Within r2SCAN meta-GGA, Cu (copper) (+2% [001] uniaxial strain) is found to have a ρ of 9.198 g cm⁻³, an average nearest-neighbour interatomic distance of 2.508 Å, a minimum distance from Cu to its nearest neighbors of 2.508 Å, a maximum first-shell Cu–neighbour separation r_max of 2.544 Å and a mean lateral strain ε_lat of -0.806 %. In the lab, unstrained Cu (ccp, Fm-3m) shows a density of 8.94 g/cm³ (293 K).